Computed values

r²SCAN+rVV10 predicts that the reaction AsH3(g) → AsH2* + H* (dissociative adsorption; AsH2 goes to the Al atom and H to the N atom) at two bonded surface atoms (bare Al and bare N) on clean AlN(10-10) (1.23 nm² cell) has a TS bond length of the new As-Al bond of 2.55 angstrom, a TS bond length of the new H-N bond of 1.69 angstrom, a TS bond length of the scissile As-H bond of 1.63 angstrom and a saddle-point imaginary-mode frequency (lower bound) of 980 cm-1.